Simulation summary

## zinc-blende SiGe, (P$_{\mathrm{Si}}$ + P$_{\mathrm{Ge}}$) complex, ordered alloy, ground-state structure in each charge state
DD-r2SCAN results
remark: not checked against measurements
min eig(P$_{ij}$), elastic dipole tensor, q = +1, E$_{F}$ − E$_{VBM}$ = 0 (positive for expansion): -5.2 eV
P$_{2}$ (principal elastic dipole components ordered P$_{1}$ ≤ P$_{2}$ ≤ P$_{3}$, positive = expansive), q = +1, E$_{F}$ = E$_{VBM}$: -5.2 eV
largest principal elastic dipole component, q = +1, Fermi level referenced to and set at the VBM (positive sign for lattice dilation): 5.9 eV

## gaseous YMe2(OH), name: hydroxodimethylyttrium
ωB97M-V without VV10//ωB97X-D3(BJ) results
remark: not checked against measurements
mean static electronic polarisability: 10.8 Å3

## the gas-phase reaction HfCp(NMe2)3 + HF → HfF(NMe2)3 + CpH
r2SCAN-D4//PBE0-D3(BJ) results
remark: not checked against measurements; the barrier from the reactants' complex may be much higher
ΔH‡ (298 K), one step, relative to separated reactants: 10.2 kJ/mol

## wurtzite Al0.67Sc0.33N with Ga on 25% of the cation sites, stress-free, one quasi-random Al20Sc16Ga12N48 cell
r2SCAN+rVV10 results
crystal volume per cation-sublattice site: 23.56 Å3
c/a: 1.551
u$_{avg}$ (wurtzite internal parameter): 0.3909

## CoI2 adsorbed on Si-terminated CoSi2(111)
detailed balance with unit sticking on RPBE//rev-vdW-DF2 results
remark: the same calculation in rev-vdW-DF2 missed its lab check on binding energies
log10 k$_{des}$ (s⁻¹) at 200 °C: -9.5
log10 k$_{des}$ (s⁻¹) at 300 °C: -4.8
log10 k$_{des}$ (s⁻¹) at 400 °C: -1.5

## yttrium rhodium silicide Y$_{4}$Rh$_{9}$Si$_{5}$ in R-3m, at the r2SCAN equilibrium geometry
PBEsol + Boltzmann transport with a constant relaxation time results
remark: the same calculation in r2SCAN missed its lab check on Hall coefficients for a constant mean free path; so anisotropic that a polycrystal's value can lie far from the mean
normal Hall coefficient at 295 K (low field along a, negative for n-type conduction): 4.35 ×10⁻¹⁰ m³/C
R$_{H}$ (ordinary, B → 0, B ∥ c, T = 295 K, negative if electron-like): 8.33 ×10⁻¹⁰ m³/C
ordinary Hall effect (OHE) coefficient averaged over orientations at 295 K (weak field, negative for electrons): 5.68 ×10⁻¹⁰ m³/C

## amorphous Ga-Zn oxide (Ga:Zn = 2:1), Ga atom (bonded to 4 O; 3.87 Å from the defect) at interstitial H (charge -1; as a hydroxyl; nearest metals Ga at 2.5 Å, Ga at 2.5 Å, Zn at 2.9 Å, Ga at 3.0 Å and Ga at 3.2 Å)
r2SCAN meta-GGA results
remark: not checked against measurements; a learned potential made the glass; metals trap two of the electrons, and in HSE06 such forms are almost never as stable as charge +1; includes a lasting rearrangement of the glass; without the cell's charged background, about 0.2 eV higher per unit of positive charge; with the core hole its sign may differ
initial-state chemical shift of the Ga 1s binding energy from its mean in the defect-free film: 0.29 eV
initial-state gallium 1s core-electron binding energy minus that of the same atom without the defect: -0.12 eV

## single Ge-for-Zr substitution 4.3 Å under the terminating Si plane of ZrSi$_{2}$(021), axes c < a < b
r2SCAN+rVV10 on rescaled rev-vdW-DF2 geometries results
remark: the same calculation in rev-vdW-DF2 missed its lab check on pure metals
Ge-for-Zr substitution energy vs. solid germanium and zirconium: 5.16 eV